| Formula | Space group | Theory | Electronic DOS g(E$_{F}$) [states/eV per atom] | Fermi-surface average of v$_{F}$ [10⁵ m/s] |
|---|---|---|---|---|
| GaAlNSb | #25 | GGA-PBE | 0.333 | 7.508 |